Simulation summary

DFT-PBEsol gives Ga₃V₃N₈ (Pm, No. 6) a lattice constant a of 7.708 Å, a lattice constant b of 3.185 Å, a lattice constant c of 7.961 Å, a density of 4.516 g/cm³, a mean distance to the nearest neighbour of 1.821 Å and a β of the conventional cell of 116.9 °.